Formula; Symmetry; System; Method; Remark; Result
Zr-doped SrTiO3 perovskite (1 Zr replacing Ti per 4 f.u.); -; (001) film commensurately strained to LaNiO3, P4 symmetry, pseudocubic coordinates with a ≤ b; r2SCAN+rVV10; "this method missed its lab check; for one orientation of the dopants; the cell is polar, so this may be a frozen ferroelectric's response; r2SCAN+rVV10 missed a lab check of how strain shifts anatase's soft mode; omits the quantum motion that keeps real SrTiO3 non-polar"; "soft phonon frequency for polarization along a 153 cm-1; frequency of the b-polarised soft phonon 153 cm-1; frequency of the soft mode polarized along c 130 cm-1; soft-mode share of the a-axis lattice permittivity 0.11; ratio of the soft-mode dielectric strength to the ionic permittivity along b 0.11; soft-mode dielectric strength normalised to the sum over all polar phonons (E ∥ c) 0.10"
cubic SrTiO3; Pm-3m; interstitial P, in the growth that favours it most, with chemical potentials relative to the elements of -0.18 eV for P; r2SCAN with HSE06 band edges; "a lower state may be missing; an unsure finite-size correction; not checked against measurements"; "ΔEf(q = +5) with the Fermi energy at the VBM -8.85 eV; formation energy (EF = Eg/2) -0.52 eV"
an antiparallel bilayer of PtSe2 on ZrS2 midway between AbC AcB and AbC BaC stacking; -; sites lettered from the bottom, anions in capitals, strained to a common lattice; rev-vdW-DF2; "not checked against measurements; sensitive to the choice of valence shells"; "total energy minus that of the AbC AcB-stacked structure 21.75 meV per unit cell; spacing of the atomic planes bounding the van der Waals gap 3.098 Å"
dissociative electron ionisation of an isolated InClI molecule giving neutral InCl, I⁺ and 2 outgoing electrons; -; -; ωB97M-V//ωB97X-D3(BJ); not checked against measurements; thermochemical onset at 0 K 11.10 eV
amorphous SiO2 film surface with an areal OH density of 4.1/nm²; -; "reaction O-H* + Hf(OiPr)4 → O-Hf(OiPr)3* + iPrOH (Hf(OiPr)4 = tetraisopropoxohafnium) at a full inhibitor layer of bis(dimethylamino)dimethylsilane (bound by SiMe2(NMe2)2 + H* → SiC4H12N* + C2H7N; 2.1 per nm²), less one molecule per cell,, surface cell area 1.45 nm²"; r2SCAN+rVV10; "not checked against measurements; one patch of a glass that a learned potential made; the reference layer relaxed to a lower form; the slab has a lower form"; ΔE_rxn (separated reactants → adsorbed products) -1.77 eV
reaction XeF2(g) + e⁻ → XeF⁺(g) + F⁻(g) + e⁻; -; -; B2GP-PLYP-D3(BJ)//ωB97X-D3(BJ); not checked against measurements; thermochemical onset at 0 K 9.43 eV
SnCl4 on clean TiN(100); -; coverage 0.86 × 10¹⁴ cm⁻², molecular state; rev-vdW-DF2; the same calculation in r2SCAN+rVV10 missed its lab check; E_ads (negative for stable adsorption) -4.91 eV
the gas-phase ion-pair formation e⁻ + Ga(allyl)Me2 → GaMe2⁺ + allyl⁻ + e⁻; -; -; ωB97M-V//ωB97X-D3(BJ); not checked against measurements; thermochemical onset at 0 K 7.95 eV
pseudomorphic Pt on Pd(100); -; -; GGA-PBEsol; the same calculation in r2SCAN+rVV10 missed its lab check on wetting; "formation energy per atom of monolayer 1 relative to the unstrained bulk metal (negative = wetting) 0.10 eV; layer-resolved formation energy per atom, ML 2, relative to unstrained bulk metal 0.00 eV; layer-resolved formation energy per atom, ML 3, relative to unstrained bulk metal 0.00 eV; change in surface energy on adding the first monolayer, relative to the bulk metal 0.22 J/m2; energy per atom to bury the first monolayer beneath the top substrate layer -0.16 eV"
reaction GeOF⁺(g) → GeF⁺(g) + O(g); -; -; ωB97M-V//ωB97X-D3(BJ); not checked against measurements; energy of dissociation at 0 K 1.01 eV
aqueous cleavage of the Si-C bond of Si(OH)3-CH2NH2 (a cluster model of a low-k film, as made or after a plasma) by acid hydrolysis with H3O⁺; -; 3 additional explicit water molecules, 1 M etchant, associative pathway, not the lowest path found; ωB97M-V/SMD//B3LYP-D4; this method missed its lab check; Gibbs energy of activation at 25 °C taken as the largest increase from the reactants or any preceding minimum 162.1 kJ mol⁻¹
Ga-doped polar orthorhombic HfO2 (Pca2₁) with Ga on 18.8% of cation sites and charge-compensating vacancies on 4.69% of O sites; -; fully relaxed Hf26Ga6O61 supercell, one special quasi-random structure; LDA; not checked against measurements; calculated band gap (counting any defect levels) 3.69 eV
nickel monosilicide; Pnma; Si_Ni center; LAK + defect scattering theory; not checked against measurements; orientationally averaged specific residual resistivity (dilute limit) 23.0 μΩ cm per at.%
ruthenium monoaluminide; Pm-3m; random substitution of ruthenium by chlorine, defect-to-lattice-site ratio 11.8:100, corresponding to 24% of the ruthenium positions; GGA-PBEsol; the lattice partly rebuilt itself on relaxing; N(EF) 0.36 states/(eV atom)
bare AlN(10-10); -; "Al atom (in AlCl2; bonded to 2 Cl, and to 2 N and Al of the surface) of reacted AlCl3 (split into AlCl2 (on Al and N) and Cl (on Al)), coverage 1.08 per nm²"; r2SCAN on r2SCAN+rVV10 geometries; other products may be lower; "Al Bader charge (ground state) 2.38 e; Bader charge of Al with the core hole (hole charge included) 2.54 e; gain in QTAIM electron population of the adsorbate due to the core hole (exaggerates the charge transfer) 0.47"
missing O atom with N added, near the boundary of amorphous Al2O3 on amorphous InGaZnO4; -; depth in a-Al2O3 = 5.1 Å, relative to interface 2; HISS; "one site in one model; includes a wider rearrangement of the stack; the same calculation in HSE06 missed its lab check"; "+2/+1 trap level above the valence band edge of amorphous InGaZnO4 2.79 eV; +2/0 trap level above the valence band edge of amorphous InGaZnO4 2.69 eV; +1/0 trap level above the valence band edge of amorphous InGaZnO4 2.59 eV"
gaseous ZnH(NEt2); -; name: (diethylamido)hydridozinc; ωB97M-V//ωB97X-D3(BJ); -; energy of the relaxed cation relative to the cation at the neutral geometry -0.17 eV
reaction Ru(dmbd)(CO)3* → Ru(CO)3* + dmbd* on Ru(0001) precovered with 1.3 dmbd per nm²; -; 1.59 nm² cell, dmbd: 2,3-dimethylbutadiene; harmonic transition-state theory on optB88-vdW//rev-vdW-DF2; "the same calculation in rev-vdW-DF2 missed its lab check on clean surfaces' barriers; a lower path may have been missed; only an estimate, as no saddle converged; may be too fast, as any rise to the separated fragments isn't counted"; log10 of the reactive uptake coefficient at 300 °C, excluding site blocking by the layer 0.0
Rh(211) with adsorbed cyclo-C(CHCH2)CHCHCHCH; -; -; rev-vdW-DF2; -; "net Bader charge of the adsorbate -0.24 e; change in work function due to adsorption of one adsorbate per 1.07 nm² -0.79 eV; wavenumber of the stiffest harmonic adsorbate mode 3106 cm-1"
gaseous RuF3Cl; -; name: chlorotrifluororuthenium; ωB97M-V//ωB97X-D3(BJ); a ground state's spin is unsure; "electronic energy of the singlet state with respect to the quintet state 0.11 eV; quintet-to-triplet electronic energy change 0.20 eV"
Si(100)-(2×1)-H phase with all dimers doubly occupied as H–Si–Si–H; -; "band of the rock of CH2 bonded to C and Si (mixed with the symmetric Si-O stretch of O bonded to C and Si; 2 modes per cell) at the reacting site after the step Si-H* + Si(nPr)(OMe)3 → Si-Si(nPr)(OMe)2* + MeOH, 1.2 nm² surface cell"; r2SCAN+rVV10; the product may have lower forms; "intensity-weighted harmonic frequency ΣI_iω_i/ΣI_i 700 cm-1; harmonic frequency of the deuterated isotopologue (D replacing H) 605 cm-1"
Al vacancy on Al-terminated θ-CuAl2(001); -; bulk-terminated, minimum-surface-energy termination; r²SCAN; not checked against measurements; "Vineyard prefactor 9.8 THz; magnitude of the imaginary frequency along the reaction coordinate at the barrier top 2.6 THz"
free-standing ZrO2 slab (parent phase: monoclinic P21/c, orientation: (-111), cation layers: 6); -; uncovered surfaces, 2×1 periodic cell; one-shot HSE06 on r2SCAN+rVV10 orbitals and geometries; not checked against measurements; "γ_surf (mean of both faces) 1.04 J/m2; energy measured from that of the bulk P21/c monoclinic structure 240.5 meV per cation"
wurtzite GaN with 25% Yb on the cation sublattice; -; fully relaxed Ga36Yb12N48 supercell, one special quasi-random structure; r2SCAN+rVV10; -; "cell volume per cation 25.05 Å^3; lattice constant ratio (c/a) 1.580; mean wurtzite internal parameter u 0.3854"